Within r2SCAN with HSE06 band edges, an interstitial Cl atom in α-aluminium oxide (in the growth that favours it most, with chemical potentials relative to the elements of -1.2 eV for Cl) (remark: a lower state may be missing; the guest may have taken a host atom's site; not checked against measurements) is found to have a formation energy with Fermi level at valence band top (charge +1) of 7.26 eV, a formation energy with Fermi level at valence band top (charge -1) of 14.96 eV and a formation energy with Fermi level in mid gap of 10.90 eV.